DFT results

## TiNiSi2 in Pmn21, (100) face, slab thickness = 7.6 Å
r2SCAN results
density of states within about 0.2 eV of the Fermi level: 0.413 states/eV per atom

## Co2Cu3 in Immm, (001) face, slab thickness = 12.2 Å
PBEsol results
density of states within about 0.2 eV of the Fermi level: 0.969 states/eV per atom
spin polarisation near the Fermi level: -65.38 %
largest spin moment on one atom: 1.670 μB

## ordered Sn0.5Ge0.5, (100)-cut slab, about 11 Å thick, with tantalum in place of the outermost tin
PBEsol results
density of states within about 0.2 eV of the Fermi level: 0.485 states/eV per atom

## TaWGe2Si2 in Amm2, (010) surface, 7.0 Å film
PBEsol results
density of states within about 0.2 eV of the Fermi level: 0.689 states/eV per atom

## ordered GaSb0.5As0.5 in P4mm, nanosheet, layer count 1
LDA results
remark: doubtful
density of states within about 0.2 eV of the Fermi level: 0.209 states/eV per atom

## Cu2TlSe2 in I4/mmm
BLYP results
density of states within about 0.2 eV of the Fermi level: 0.458 states/eV per atom

## CoNiSi2 in P21, (001) face, slab thickness = 8.8 Å
PBEsol results
density of states within about 0.2 eV of the Fermi level: 0.492 states/eV per atom

## In in I4/mmm, (100) surface, 10.1 Å film
LDA results
remark: doubtful
density of states within about 0.2 eV of the Fermi level: 0.561 states/eV per atom

## B1 scandium(III) nitride, (110) face, slab thickness = 7.9 Å
AM05 results
density of states within about 0.2 eV of the Fermi level: 0.136 states/eV per atom

## ZrTaC2 in R-3m
PBEsol results
density of states within about 0.2 eV of the Fermi level: 0.286 states/eV per atom
mean Fermi velocity: 7.217 10⁵ m/s

## PtNiGe2 in P21/m, (010) face, slab thickness = 5.4 Å
PBE results
density of states within about 0.2 eV of the Fermi level: 0.537 states/eV per atom

## Ti6GaAl5 in C2/m, (001) face, slab thickness = 11.8 Å
PBEsol results
density of states within about 0.2 eV of the Fermi level: 0.894 states/eV per atom

## Pd (palladium), (001) face, slab thickness = 13.8 Å
PBE results
density of states within about 0.2 eV of the Fermi level: 2.264 states/eV per atom

## TiN (titanium(III) nitride), (001) face, slab thickness = 10.5 Å
WC results
density of states within about 0.2 eV of the Fermi level: 0.412 states/eV per atom

## ordered W0.5Mo0.5Te2 in Pmn21, nanosheet, layer count 1
rev-vdW-DF2 results
density of states within about 0.2 eV of the Fermi level: 0.185 states/eV per atom

## WHfSe4 in Cm
r²SCAN+D3(BJ) results
density of states within about 0.2 eV of the Fermi level: 0.452 states/eV per atom

## AuGe2, (311)-cut slab, about 8 Å thick, with tin in place of the outermost germanium
vdW-DF-cx results
density of states within about 0.2 eV of the Fermi level: 0.369 states/eV per atom

## TiNbN2 in I41/amd, (001) face, slab thickness = 6.4 Å
PBEsol results
density of states within about 0.2 eV of the Fermi level: 0.550 states/eV per atom

## TiSnSSe3 in Pm, nanosheet, layer count 1
LDA results
density of states within about 0.2 eV of the Fermi level: 0.209 states/eV per atom

## ordered NiGe0.5Si0.5, (100)-cut slab, film thickness ~9 Å
PBE results
density of states within about 0.2 eV of the Fermi level: 0.391 states/eV per atom

## Ti3MoN2 in Imm2, (100) surface, 4.1 Å film
LDA results
density of states within about 0.2 eV of the Fermi level: 0.817 states/eV per atom

## Co2PBr in P-6m2, (11-20) face, slab thickness = 6.5 Å
PBEsol results
density of states within about 0.2 eV of the Fermi level: 0.971 states/eV per atom

## eta-AuSn4 in Ccce, (001) face, slab thickness = 9.8 Å
PBE results
remark: doubtful
density of states within about 0.2 eV of the Fermi level: 0.471 states/eV per atom

## CoHf, (110)-cut slab, about 9 Å thick, with tin in place of the outermost hafnium
PBE results
density of states within about 0.2 eV of the Fermi level: 0.719 states/eV per atom